At the DFT-PBEsol level, Na₆PBi (P-6m2) ((0001) in-plane biaxial strain of +2.25%, no out-of-plane cell relaxation) shows a mean distance to the nearest neighbour of 2.973 Å, a shortest distance from Bi to its first shell of neighbours of 3.059 Å and a longest distance from Bi to its first shell of neighbours of 3.497 Å.
At the DFT-PBEsol level, MgCd₄O₅ (Cm) (+2% uniaxial deformation along [010], cell otherwise fixed) shows a mean distance to the nearest neighbour of 2.114 Å, a shortest distance from O to its first shell of neighbours of 1.984 Å and a longest distance from O to its first shell of neighbours of 2.210 Å.
At the DFT-PBEsol level, PbCdS₂ (P3m1) (in the unit cell of PbCdSe₂) shows a mean distance to the nearest neighbour of 2.672 Å and a mean distance from the S site to its first shell of neighbours of 2.696 Å.
According to DFT-PBE, MgPb₄Se₃Te₂ (Cm) (applied [100]–[010] shear of +0.75%) has a mean distance to the nearest neighbour of 2.933 Å, a shortest distance from Te to its first shell of neighbours of 3.021 Å and a longest distance from Te to its first shell of neighbours of 3.428 Å.
At the r2SCAN+D3(BJ) level, Sb₂SeTe₂ (R3m) (+2% uniaxial deformation along [11-20], cell otherwise fixed) shows a mean distance to the nearest neighbour of 2.944 Å, a shortest distance from Sb to its first shell of neighbours of 2.805 Å and a longest distance from Sb to its first shell of neighbours of 3.187 Å.
At the DFT-r2SCAN level, TiO2 (Pca21) (on the lattice of HfO2) shows a mean distance to the nearest neighbour of 1.938 Å and a mean distance from the Ti site to its 7 nearest neighbours of 2.154 Å.
At the DFT-PBE level, Ga₂CS (P3m1) ((0001) in-plane biaxial strain of +3%, no out-of-plane cell relaxation) (remark: doubtful) shows a mean distance to the nearest neighbour of 2.137 Å, a shortest distance from S to its first shell of neighbours of 2.409 Å and a longest distance from S to its first shell of neighbours of 2.409 Å.
At the DFT (LDA) level, a sheet of CoVS2Br2 shows a mean distance to the nearest neighbour of 2.304 Å, a height between the outermost atoms of 5.643 Å, a lattice constant a of 3.342 Å, a lattice constant b of 4.437 Å and a mean distance from the V site to its 6 nearest neighbours of 2.391 Å.
According to DFT-PBEsol, SrTaP₂Cl (Ima2) ((001) in-plane biaxial strain of +3.6%, no out-of-plane cell relaxation) has a mean distance to the nearest neighbour of 2.549 Å, a shortest distance from Sr to its first shell of neighbours of 3.001 Å and a longest distance from Sr to its first shell of neighbours of 3.702 Å.
According to rVV10, TiMoTe₄ (P-6m2) (applied [11-20]–[0001] shear of +1.5%) has a mean distance to the nearest neighbour of 2.788 Å, a shortest distance from Mo to its first shell of neighbours of 2.782 Å and a longest distance from Mo to its first shell of neighbours of 2.784 Å.
According to DFT-r2SCAN, a 2D sheet of TaWTe₃S has a mean distance to the nearest neighbour of 2.595 Å, a height between the outermost atoms of 3.916 Å, a lattice constant a of 7.070 Å, a lattice constant b of 12.28 Å and a mean distance from the Ta site to its first shell of neighbours of 2.414 Å.
According to DFT-PBEsol, Zr₆CoAl₂ (P-62m) (+4.5% uniaxial deformation along [11-20], cell otherwise fixed) has a mean distance to the nearest neighbour of 2.780 Å, a shortest distance from Zr to its first shell of neighbours of 2.577 Å and a longest distance from Zr to its first shell of neighbours of 3.331 Å.
At the DFT-r2SCAN level, GeSi₄C₅ (Cm) ((100) in-plane biaxial strain of +4.5%, no out-of-plane cell relaxation) shows a mean distance to the nearest neighbour of 1.863 Å, a shortest distance from Ge to its first shell of neighbours of 2.005 Å and a longest distance from Ge to its first shell of neighbours of 2.012 Å.
According to DFT-PBEsol, TiRuIrAl (P4mm) (+2% uniaxial strain along [110], other dimensions held) has a mean distance to the nearest neighbour of 2.602 Å, a shortest distance from Al to its first shell of neighbours of 2.608 Å and a longest distance from Al to its first shell of neighbours of 3.071 Å.
According to DFT-PBEsol, Rh5Ni (P-6m2) has a mean distance to the nearest neighbour of 2.601 Å, a lattice constant a of 2.676 Å, a lattice constant c of 12.70 Å and a mean distance from the Rh site to its 12 nearest neighbours of 2.657 Å.
According to DFT (LDA), L10 FePt (P4/mmm) ((001) in-plane biaxial strain of +1%, no out-of-plane cell relaxation) has a mean distance to the nearest neighbour of 2.648 Å, a shortest distance from Fe to its first shell of neighbours of 2.648 Å and a longest distance from Fe to its first shell of neighbours of 2.687 Å.